the gas-phase dissociative electron attachment e⁻ + Zr(vinyl)Cl3 → ZrCl3⁻ + C2H3 / CCSD(T)//ωB97X-D3(BJ) (remark: not checked against measurements; a ground state's spin is unsure) / thermochemical threshold energy at 0 K 1.95 eV
gas-phase dissociative electron capture by CHF2OCH3 producing the rearrangement ion [CH3OCHF]⁻ and a free F atom, parent molecule: difluoromethyl methyl ether / r2SCAN-D4//ωB97X-D3(BJ) (remark: not checked against measurements) / thermochemical threshold energy at 0 K 2.25 eV
reaction NbO2(OH)(g) + e⁻ → NbO2⁺(g) + OH⁻(g) + e⁻ / CCSD(T)//ωB97X-D3(BJ) (remark: not checked against measurements; some of this molecule's thresholds have a large triples correction) / thermochemical threshold energy at 0 K 10.92 eV
electron-induced dipolar dissociation of gaseous MoSCl2 into S⁻ and MoCl2⁺ / r2SCAN-D4//ωB97X-D3(BJ) (remark: not checked against measurements) / thermochemical threshold energy at 0 K 11.18 eV
electron-induced dipolar dissociation of gaseous ZrBr3 into Br⁻ and ZrBr2⁺ / ωB97M-V//ωB97X-D3(BJ) (remark: not checked against measurements) / thermochemical threshold energy at 0 K 8.40 eV
the gas-phase dissociative ionization e⁻ + Al(allyl)3 → Al(allyl)2 + allyl⁺ + 2 e⁻ / B2GP-PLYP-D3(BJ)//ωB97X-D3(BJ) (remark: not checked against measurements) / thermochemical threshold energy at 0 K 10.72 eV
the gas-phase dissociative electron attachment e⁻ + Nb(OEt)4 → Nb(OEt)3 + OEt⁻ / ωB97M-V//ωB97X-D3(BJ) (remark: not checked against measurements) / thermochemical threshold energy at 0 K 2.19 eV
the gas-phase ion-pair formation e⁻ + PdCp → Pd⁺ + Cp⁻ + e⁻ / B2GP-PLYP-D3(BJ)//ωB97X-D3(BJ) (remark: not checked against measurements; a structure keeps a stray imaginary mode) / thermochemical threshold energy at 0 K 8.37 eV
gas-phase dissociative ionization e⁻ + SbEt2 → SbEt⁺ + C2H5 + 2 e⁻ / ωB97M-V//ωB97X-D3(BJ) (remark: not checked against measurements) / thermochemical threshold energy at 0 K 9.88 eV
the gas-phase ion-pair formation e⁻ + MnCl2 → MnCl⁺ + Cl⁻ + e⁻ / B2GP-PLYP-D3(BJ)//ωB97X-D3(BJ) (remark: not checked against measurements) / thermochemical threshold energy at 0 K 8.81 eV
gas-phase electron-impact dissociative ionization e + IrOBr3 → IrOBr2⁺ + Br + 2e / ωB97M-V//ωB97X-D3(BJ) (remark: not checked against measurements) / thermochemical threshold energy at 0 K 11.08 eV
gas-phase dissociative electron attachment e⁻ + Ni(C2Me2)(CO)3 → Ni(C2Me2)(CO)2⁻ + CO, C2Me2: 2-butyne / r2SCAN-D4//ωB97X-D3(BJ) (remark: not checked against measurements; the double hybrid and the other functionals disagree) / thermochemical threshold energy at 0 K 0.38 eV